Calculated properties

According to HSE03, a two-dimensional structure of Ti2Sn3SSe9 (Cm) (N = 2 layers) has a density of electronic states g(E) within roughly 0.2 eV on either side of the Fermi level of 0.190 states/eV per atom.
According to GGA-PBEsol, the (11-20) RuNi2Cu surface (R3m) (5.1-Å-thick slab) has a density of electronic states g(E) within roughly 0.2 eV on either side of the Fermi level of 1.631 states/eV per atom, a spin polarization near EF of -33.96 % and a largest atomic spin magnetic moment of 0.605 μB.